First-principles data

Calculations on a (2 1 1)-oriented surface of CoTe<sub>2</sub> (cobalt telluride) (Pa-3) with r2SCAN+rVV10 yield a surface energy of 0.8 J/m².

Calculations on a (2 0 1)-oriented surface of SrCaSi (strontium calcium silicide) (Pnma) with DFT-r2SCAN yield a surface energy of 0.5 J/m².